Crystal & System & Theory & Remark & Thermochemical threshold E$_{th}$(0 K) [eV] \\
\hline
dissociative (e,2e) reaction of gas-phase RuH$_2$F leading to atomic F and rearranged RuH$_2$⁺ & - & B2GP-PLYP-D3(BJ)//ωB97X-D3(BJ) & not checked against measurements; a species has a lower, rearranged form & 11.45 \\
gas-phase dissociative ionization e⁻ + AlMe(iBu) → Al(iBu)⁺ + CH3 + 2 e⁻ & - & CCSD(T)//ωB97X-D3(BJ) & not checked against measurements & 9.20 \\
the gas-phase dissociative ionization e⁻ + Hmmp → CH3OCHC(CH3)2OH⁺ + H + 2 e⁻ & parent molecule: 1-methoxy-2-methyl-2-propanol & PBE0-D3(BJ)//ωB97X-D3(BJ) & - & 10.27 \\
the gas-phase ion-pair formation e⁻ + Ga(OEt)2 → Ga(OEt)⁺ + OEt⁻ + e⁻ & - & B2GP-PLYP-D3(BJ)//ωB97X-D3(BJ) & not checked against measurements & 8.94 \\
gas-phase dissociative electron attachment e⁻ + Nb(NtBu)(NEt2) → Nb(NEt2) + NtBu⁻ & - & r2SCAN-D4//ωB97X-D3(BJ) & not checked against measurements; a ground state's spin is unsure & 4.66 \\
the gas-phase dissociative ionization e⁻ + ZrCl3(NC4H8) → ZrCl2(NC4H8)⁺ + Cl + 2 e⁻ & ligand: pyrrolidino & ωB97M-V//ωB97X-D3(BJ) & not checked against measurements & 11.71 \\
gas-phase dissociative ionization e⁻ + Ta(NtBu)(NEtMe) → Ta(NEtMe) + NtBu⁺ (rearranged) + 2 e⁻ & - & r2SCAN-D4//ωB97X-D3(BJ) & not checked against measurements & 11.69 \\
the gas-phase dissociative ionization e⁻ + ZrCl4(OH2) → ZrCl4⁺ + H2O + 2 e⁻ & - & r2SCAN-D4//ωB97X-D3(BJ) & not checked against measurements & 11.68 \\
gas-phase dissociative ionization e⁻ + MoMeCl3 → MoMeCl2 + Cl⁺ + 2 e⁻ & - & ωB97M-V//ωB97X-D3(BJ) & not checked against measurements & 16.67 \\
the gas-phase dissociative electron attachment e⁻ + CrOBr → CrBr + O⁻ & - & PBE0-D3(BJ)//ωB97X-D3(BJ) & not checked against measurements & 3.20 \\
process ReO$_3$Br(g) + e⁻ → ReO$_2$Br(g) + O⁺(g) + 2e⁻ & - & CCSD(T)//ωB97X-D3(BJ) & not checked against measurements; some of this molecule's thresholds have a large triples correction & 19.43 \\
gas-phase negative ion formation via e⁻ + AlFBr → AlBr⁻ + F & - & PBE0-D3(BJ)//ωB97X-D3(BJ) & not checked against measurements & 4.22 \\
gas-phase dissociative electron attachment e⁻ + V(OiPr) → V + OiPr⁻ & - & ωB97M-V//ωB97X-D3(BJ) & not checked against measurements; a ground state's spin is unsure & 2.05 \\
electron-induced dipolar dissociation of gaseous SiF$_3$Cl into Cl⁻ and SiF$_3$⁺ & - & PBE0-D3(BJ)//ωB97X-D3(BJ) & not checked against measurements & 10.63 \\
electron-impact dissociative attachment of GeHF$_3$ gas forming GeHF$_2$ and F⁻ & - & PBE0-D3(BJ)//ωB97X-D3(BJ) & not checked against measurements & 2.06 \\
ionizing electron–SiH(OH)$_3$ collision in the gas phase that yields the SiH(OH)$_2$ cation, a neutral OH fragment and 2 free electrons & - & PBE0-D3(BJ)//ωB97X-D3(BJ) & not checked against measurements & 12.49 \\
gas-phase negative ion formation via e⁻ + HN$_3$ → NNN⁻ + H & parent molecule: hydrazoic acid & PBE0-D3(BJ)//ωB97X-D3(BJ) & not checked against measurements & 1.17 \\
process VOF$_3$(g) + e⁻ → VOF$_2$(g) + F⁺(g) + 2e⁻ & - & CCSD(T)//ωB97X-D3(BJ) & not checked against measurements; some of this molecule's thresholds have a large triples correction & 22.42 \\
the gas-phase dissociative ionization e⁻ + CFBrI → CFI + Br⁺ + 2 e⁻ & - & ωB97M-V//ωB97X-D3(BJ) & not checked against measurements & 13.68 \\
gas-phase electron–RhOBr collision process yielding the RhO⁺ fragment ion, a neutral Br atom and 2 free electrons & - & B2GP-PLYP-D3(BJ)//ωB97X-D3(BJ) & not checked against measurements & 11.52 \\
the gas-phase dissociative ionization e⁻ + C2HF5 → CF3CHF + F⁺ + 2 e⁻ & parent molecule: pentafluoroethane & B2GP-PLYP-D3(BJ)//ωB97X-D3(BJ) & this method's mean absolute error is over its lab check's limit & 22.30 \\
gas-phase dissociative ionization e⁻ + Ga(allyl)3 → Ga(allyl)2 + allyl⁺ + 2 e⁻ & - & PBE0-D3(BJ)//ωB97X-D3(BJ) & not checked against measurements & 10.48 \\
gas-phase ion-pair formation e⁻ + GaMeF → GaMe⁺ + F⁻ + e⁻ & - & r2SCAN-D4//ωB97X-D3(BJ) & not checked against measurements & 8.68 \\
gas-phase dissociative ionization e⁻ + SnH2(NMe2) → SnH(NMe2)⁺ + H + 2 e⁻ & - & PBE0-D3(BJ)//ωB97X-D3(BJ) & not checked against measurements & 9.11 \\